hexagonal lanthanum oxide, nearest-neighbor Al(La)–Al(La) pair, charge +1, spin 1/2, about C1 symmetry, nucleus: La with 7 O at 2.35 to 2.81 Å, 2.81 Å from the atom with the most spin, mean of 2 alike | PBEsol on HSE06 geometries (remark: the isotropic part lacks core polarization) | isotropic hyperfine constant a_iso of ¹³⁹La: -7.88 MHz | ¹³⁹La dipolar hyperfine term A_dip (A∥ = A_iso + 2A_dip): -0.65 MHz